compound; space group; system; functional; effective mass of electrons [m_0]
ordered In0.5Al0.25Ga0.25Se0.5Te0.5; Pm, monoclinic; 2D slab, 1 layer; PBE+D3(BJ); 0.19
t-ZrO2; -; -; PBE; 0.82
ordered Cs0.25K0.75Cl; Im-3m, cubic; -; r2SCAN; 0.42
Ca2OsH6 (calcium osmium hydride); Fm-3m, cubic; -; PBE; 0.73